Computed values

Within PBEsol ΔSCF on r2SCAN+rVV10 geometries, a surface Ga atom (bonded to 4 O; 4.6 Å below the adsorbate-free surface's top heavy atom) beside the adsorbed product of the step O-H* + O-Mg(C5H5)* → (O)2Mg* + CpH (earlier: MgCp2 binds at O-H and loses Cp as CpH) on amorphous InGaZnO4 with 6.9 OH per nm² (coverage 0.86 per nm²) (remark: its lab check passed, but had no case like this; one small patch, and a learned potential made the glass; the surface is metastable, as it has a lower form; the product may have lower forms) is found to have a Ga 2p3/2 BE shift from the substrate signal of 0.09 eV.